Calculated properties

| Crystal | Symmetry | Case | Method | Result |
|---|---|---|---|---|
| Si | Fd-3m | silicon recoil atom, 144-atom simulation box at 0 K, one trajectory at recoil energy 35.7 eV, 4 bonded Si neighbours, knock-on along [-1 -0.52 -0.09] at 43° to the direction towards one of them, Si atom 3.7 Å forward along the recoil axis and 1.2 Å off it | r2SCAN molecular dynamics | time of maximum E_pot 71.7 fs; distance of the primary knock-on atom (PKA) from its initial position when the potential energy is highest 3.38 Å; Si–Si distance of closest approach in the simulation cell 1.51 Å |
| AlN | P63mc | aluminum recoil atom, wurtzite structure, bonded to 4 N, 192-atom cell at 0 K, kicked along [0.78 0.11 -0.89 -1], 52° from pointing at a bonded neighbour, on a line that passes 1.0 Å from the Al atom 4.2 Å ahead, one trajectory after a recoil of 42.8 eV | r2SCAN molecular dynamics | time of maximum E_pot 48.4 fs; distance of the primary knock-on atom (PKA) from its initial position when the potential energy is highest 3.81 Å; Al–Al distance of closest approach in the simulation cell 1.59 Å; minimum Al–N pair separation r_min attained in the simulation box 1.42 Å; N–N distance of closest approach in the simulation cell 2.22 Å |